pristine (100) surface of TiN, reaction [C8H17S]* + MoO2Cl2 → Cl* + [C8H17S]MoO2Cl* at a full inhibitor layer of 1-octanethiol (bound by OctSH → C8H17S* + ½ H2; 5.6 per nm²), less one molecule per cell,, surface cell area 1.78 nm² / r2SCAN+rVV10 (remark: not checked against measurements; the reference layer relaxed to a lower form; the top may be a constrained point on the way into the layer; the top of the way in, as none of the reaction's own was located) / transition-state energy (relative to the separated reactants) -0.06 eV
hydroxylated monoclinic HfO2(-111), with 2.3 terminal OH and 2.3 bridging OH per nm², reaction O-H* + Ru(tmm)(CO)3 → O-Ru(CO)3(tmm·H)* (Ru(tmm)(CO)3 = tricarbonyl(trimethylenemethane)ruthenium), 1.31 nm² cell, gas at 10 Pa / transition-state theory on ωB97M-V//r2SCAN+rVV10 (remark: r2SCAN+rVV10 missed its lab check on sticking probabilities; a lower path may exist; the adsorbed and transition states count from slightly different forms of the surface; the reference surface relaxed to a lower form; the surface rearranged as it relaxed; with estimated vibrations) / log10 of the rate constant of the reaction from the adsorbed state in s⁻¹ (250 °C) -3.4